First-principles data

vdW-DF2 gives GdAgGe in #189 a vL of 3.60 km s⁻¹, a speed of sound (shear) of 2.02 km s⁻¹ and a ΘD of 233 K. BEEF-vdW predicts that chalcopyrite CdSnP2 in #122 has a vL of 4.49 km s⁻¹, a speed of sound (shear) of 2.47 km s⁻¹ and a ΘD of 272 K. Experiment gives it a Debye temperature of 264 K (chalcopyrite).